Computed values

At the HSE06 on r²SCAN geometries level, an O atom (bonded to 2 In and 1 Zn; 3.34 Å from the defect) at an O vacancy holding one H (charge +1; as H on metal; the missing O was bonded to 4 In; nearest metals In at 2.0 Å, In at 2.3 Å, In at 2.5 Å, In at 2.7 Å and In at 3.6 Å) in amorphous InGaZnO_x (In/Ga/Zn molar ratio 2/1/1) (remark: such values missed their lab check; a learned potential made the glass; the sign means little, as η is near 1) shows a ¹⁷O quadrupolar coupling constant C_Q of -3.48 MHz.

At the HSE06 on r²SCAN geometries level, an O atom (bonded to 1 In and 2 Ga; 2.71 Å from the defect) at an O vacancy holding one H (charge +1; as H on metal; the missing O was bonded to 1 In, 2 Ga and 1 Zn; nearest metals Zn at 1.9 Å, In at 2.0 Å, Ga at 2.4 Å, Ga at 2.9 Å and Ga at 3.2 Å) in amorphous InGaZnO_x (In/Ga/Zn molar ratio 1/2/1) (remark: such values missed their lab check; a learned potential made the glass; includes a lasting rearrangement of the glass) shows a ¹⁷O quadrupolar coupling constant C_Q of 5.86 MHz.

According to HSE06 on r²SCAN geometries, an O atom (bonded to 3 In and 1 Ga; 3.47 Å from the defect) at an O vacancy (charge +2; the missing O was bonded to 3 In and 1 Ga; nearest metals Ga at 2.1 Å, In at 2.5 Å, In at 2.5 Å, In at 2.6 Å and Zn at 2.8 Å) in amorphous In-Ga-Zn oxide (In:Ga:Zn = 4:1:1) (remark: such values missed their lab check; a learned potential made the glass; the sign means little, as η is near 1) has a ¹⁷O quadrupolar coupling constant C_Q of 1.82 MHz.

At the HSE06 on r²SCAN geometries level, an O atom (bonded to 2 Ga and 1 Zn; 3.51 Å from the defect) at an O vacancy (charge 0; the missing O was bonded to 2 Ga and 2 Zn; nearest metals Ga at 1.2 Å, Zn at 1.8 Å, Zn at 1.9 Å, Ga at 2.6 Å and Ga at 2.9 Å) in amorphous InGaZnO4 of low density (5.53 g/cm³) (remark: such values missed their lab check; a learned potential made the glass) shows a ¹⁷O quadrupolar coupling constant C_Q of 5.08 MHz.